When a neutral O vacancy in KBa2O6I (R-3) (30-atom cell) is calculated with r²SCAN, the theoretical largest eigenvalue gap in the neighborhood of the Fermi level is 2.743 eV and the theoretical occupied-unoccupied gap is 2.743 eV.
When B1 indium arsenide is calculated with LDA (remark: doubtful), the DOS within ~0.4 eV of E_F is 0.556 states/eV per atom.